Computed values

We ran DFT (r2SCAN) on $\mathrm{H_{i}}$ in ThSi2-type YSi$_2$ (remark: sensitive to the k-mesh) and found that its E$_{bind}$ (single H interstitial) is -0.74 eV. When $\mathrm{H_{i}}$ in lanthanum iridium silicide (La$_2$Ir$_2$Si) [C2/c] is calculated with DFT (r2SCAN), the E$_{bind}$ (single H interstitial) is 0.18 eV, the effective volume of one added hydrogen atom is 6.6 Å3 and the change in total magnetization of the cell upon insertion of one H atom is 0.00 μ_B. We ran DFT (r2SCAN) on interstitial H in V5Al2C3 [R-3m] (remark: with a doubt in its output) and found that its E$_{bind}$ (single H interstitial) is -0.31 eV. We ran DFT (r2SCAN) on $\mathrm{H_{i}}$ in LiGdCu$_4$ intermetallic [F-43m] and found that its E$_{bind}$ (single H interstitial) is 0.15 eV and its effective volume of one added hydrogen atom is 3.4 Å3.